| Compound | Case | Functional | Remark | Arrhenius activation energy at 250 °C, relative to the adsorbed state [eV] | lg(A/s⁻¹) for the forward reaction of the adsorbed reactant, T = 250 °C | Common logarithm of the forward reaction rate coefficient (per second, from the adsorbed state) at 250 °C | log10 of the reverse rate constant in s⁻¹ at 250 °C | Decadic logarithm of the reaction probability per incident molecule at 250 °C |
|---|---|---|---|---|---|---|---|---|
| methylated amorphous SiO$_2$ with 2.8 × 10¹⁴ Si-CH$_3$/cm² and 1.4 × 10¹⁴ OH/cm² (SiOCH model) | reaction OH* + tBuCOOH → O2CtBu* + H2O (tBuCOOH = pivalic acid), supercell area 1.45 nm², p$_{gas}$ = 10 Pa | transition-state theory on r2SCAN+rVV10 | this method missed its lab check on sticking probabilities; one patch of a glass that a learned potential made; the slab may have a lower form | 1.00 | 12.1 | 2.4 | 7.8 | -7.5 |